First-principles data

compound & symmetry & method & remark & electron band mass [mₑ] \\
\hline
SrAgAsO4 & Cmcm & N12 & - & 0.38 \\
YScAlN3 & P3m1 & PBEsol & doubtful: the gap is so narrow that the bands may be inverted & 0.27 \\
Mg3Ta2O8 & R-3m & r2SCAN & - & 0.47 \\
Pb3ZnS3Te & R3m & r2SCAN & - & 0.46 \\